First-principles data

Al3 La5 O18 Ti3 (P-1, triclinic)
functional: HSE06
formation energy from the elements: -3.4 eV atom⁻¹

Co2IrPt2 (R-3m)
functional: r2SCAN
highest magnetic moment on any atom: 2.08 Bohr magnetons
μ_0M_s: 0.00 T
magnitude of the spin polarization at the Fermi level: 0.00 %
min(E_non-FM) − EFM: -18 meV per magnetic atom